{"compound": "C2H12F6N6Ti", "space_group": "C2/m, no. 12", "system": "(001) plane strained biaxially by +2.4%, remaining dimensions unchanged", "method": "r2SCAN0", "computed energy gap [eV]": 5.8}
{"compound": "PbMnZnF6", "space_group": "P312, no. 149", "method": "B3LYP", "computed energy gap [eV]": 4.6}
{"compound": "Li2CdPbO4", "space_group": "P2/m", "method": "TPSSh", "computed energy gap [eV]": 1.5}
{"compound": "Lu6O3N2", "space_group": "C2/m", "method": "HSE12", "computed energy gap [eV]": 0.0}
{"compound": "PbMgSSe", "space_group": "R3m, no. 160", "system": "R3m-type order, 25% pairs of dissimilar atoms", "method": "DFT (r2SCAN)", "computed energy gap [eV]": 0.5}
{"compound": "ZrHf3Si3Ge", "space_group": "Pm, no. 6", "system": "constrained to the ZrTi3Si3Ge lattice", "method": "hybrid DFT (HSE06)", "computed energy gap [eV]": 0.0}
{"compound": "scheelite-type YVO4", "space_group": "I41/a", "method": "DFT-PBEsol", "computed energy gap [eV]": 2.7, "observed": "YVO4 (I41/amd): band gap = 3.8 eV"}
{"compound": "H2TeNF5", "space_group": "P2_1, no. 4", "method": "QSGW", "computed energy gap [eV]": 7.7}
{"compound": "CrRu3", "space_group": "Pm-3m, no. 221", "method": "hybrid DFT (HSE06)", "computed energy gap [eV]": 0.0}
{"compound": "Ga4SiC4", "space_group": "P6_3mc, no. 186", "system": "(0001) biaxial strain, ε = +1.5%", "method": "hybrid DFT (HSE06)", "computed energy gap [eV]": 1.7}
{"compound": "In3LaAs2", "space_group": "P-3m1", "method": "WC", "computed energy gap [eV]": 0.0}
{"compound": "CdZnS2", "space_group": "P3m1, no. 156", "method": "PBE0@PBE", "computed energy gap [eV]": 3.1}